MgZnGeO4 (Cmc21) by r2SCAN+D3(BJ) (remark: doubtful: it includes the strain energy of another functional's geometry) → mixing energy relative to Mg2GeO4 and Zn2GeO4 in the Cmc21 structure 0.987 meV/atom